DFT results

Pb4Te3S [Pm-3m] by DFT (PBE) (remark: doubtful: the cell and its end members may not have kept one structure) → mixing energy relative to PbTe and PbS in the Fm-3m structure 57.40 meV per atom